crystal & space group & system & theory & remark & result & experiment \\
\hline
zinc-blende aluminium nitride & - & germanium at the aluminum position (GeAl), 1 out of 27 & PBE & - & substitution energy E$_{sub}$ 4.05 eV & - \\
Li$_{4}$Ag$_{2}$PbBi & R3m & - & PBEsol & - & bulk modulus B 46 GPa & - \\
ZrO2 & Pca21 & (100) surface, 7.9 Å film & LDA & - & VBM depth below vacuum 7.73 eV & - \\
SnGe3SSe3 & Pm & Ga substituting for Ge (next to 1 S and 2 Se), 1 in 12 & LDA & - & total magnetization of the cell 0.999 μ_B; largest local spin magnetic moment μ$_{spin}$ 0.426 μ_B & - \\
BeGeAs2 & P3m1 & neutral H interstitial, 36-atom cell & PBEsol & - & maximum atomic displacement in the host lattice 0.331 Å & - \\
GeSiO$_{4}$ & Pmn2$_{1}$ & (100) slab, film thickness 4.2 Å & PBEsol & - & EA 6.81 eV & - \\
Ti$_{3}$VCN & Imm2 & (100) slab, film thickness 6.1 Å & optB88-vdW & - & E$_{vac}$ − E$_{F}$ 3.30 eV & - \\
tetradymite-type Bi$_{2}$Se$_{2}$Te & - & 2D sheet, 3 monolayers & MACE-MPA-0+D3(BJ) (machine-learned potential) & - & energy of cleavage 0.39 J/m^2 & - \\
B11 TiAg & - & lithium at the silver position (LiAg), 1 out of 16 & PBEsol & - & substitution energy E$_{sub}$ -0.02 eV & - \\
zinc-blende InP & F-43m & (110) surface, 16.8 Å film & PBEsol+D3(BJ) & - & calculated band gap 0.83 eV & bulk InP (F-43m): band gap 1.35 eV (300 K) \\
Ag$_{2}$Cu$_{3}$Cl$_{4}$Br & R3m & (11$\bar{2}$0) slab, film thickness 3.9 Å & LDA & - & EA 4.22 eV & - \\
TaNb$_{2}$N$_{3}$ & P$\bar{6}$m2 & carbon at the nitrogen position (CN) (next to 3 Nb and 3 Ta), 16.7% C doping & PW91 & - & density of states within about 0.4 eV of the Fermi energy 0.262 states/eV per atom & - \\
Cd$_{3}$Hg$_{2}$S$_{4}$Se & R3m & (11$\bar{2}$0) slab, film thickness 6.4 Å & PBEsol+D3 & doubtful: it includes the strain energy of another functional's geometry & specific surface energy 0.59 J/m^2 & - \\
Ge$_{3}$Si$_{5}$ & Cm & neutral vacancy on the silicon sublattice (VSi) (site 5 of 5), Ge-rich limit, 32-atom supercell & PBEsol & doubtful: it includes the strain energy of another functional's geometry & ΔE$_{f}$ 2.49 eV & - \\
Rh$_{2}$CdSn & Fm$\bar{3}$m & (110) slab, film thickness 6.8 Å & PBEsol & doubtful & density of states within about 0.2 eV of the Fermi energy 0.597 states/eV per atom & - \\
Zr$_{5}$Al$_{2}$C$_{3}$ & R$\bar{3}$m & - & PBE & - & density of states within about 0.4 eV of the Fermi energy 0.356 states/eV per atom & - \\